r²SCAN run on LiCoPd₂ (P6̄m2, No. 187) finished: largest atomic moment = 2.13 μB, magnetisation = 0.49 T, size of the spin polarisation at Fermi level = 55 %
r²SCAN run on LiVSe₂ (P6₃/mmc, No. 194) finished: largest atomic moment = 1.62 μB, magnetisation = 0.00 T, lead of parallel spins over the best other order = -185 meV per magnetic atom
r²SCAN run on TiMnFeAl (F4̄3m, No. 216) finished: largest atomic moment = 3.27 μB, magnetisation = 0.87 T, size of the spin polarisation at Fermi level = 15 %, lead of parallel spins over the best other order = 126.9 meV per magnetic atom
r²SCAN+rVV10 run on Mg₄VS₅ (I4/m, No. 87) finished: largest atomic moment = 2.44 μB, magnetisation = 0.00 T, lead of parallel spins over the best other order = -33 meV per magnetic atom